DFT results

crystal, system, theory, remark, result
Si (silicon), "complex of an interstitial carbon atom and substitutional germanium, charge 0, Cs symmetry, local vibrational mode: the 2nd highest of 2, mainly a stretch of Si-C", RPBE at r2SCAN's lattice, -, "harmonic mode frequency ω (64-site supercell, Brillouin zone sampled at one point) 903 cm^-1"
amorphous SiO2 with 4.1 OH per nm², "band of the Mo-Cl stretch of Cl bonded to Mo (mixed with the skeletal bend at Mo bonded to three Cl and two O; one mode per cell) at the reacting site after the step O-H* + O-MoCl4* → (O)2MoCl3* + HCl (earlier: MoCl5 binds at O-H and loses Cl as HCl), 1.5 nm² cell", DFT-PBEsol, "such values missed their lab check in r2SCAN+rVV10; one small patch, and a learned potential made the glass; the product may have lower forms; less sure, as it couples to atoms that were held", harmonic wavenumber 393 cm^-1